First-principles data

Q: What does vdW-DF3-opt2 give for tetragonal Zn4CdIn3Ga4 (I4mm) (remark: doubtful)?
A: The mixing energy relative to ZnInGa and ZnCdGa in the P4/nmm structure is 2.816 meV atom⁻¹.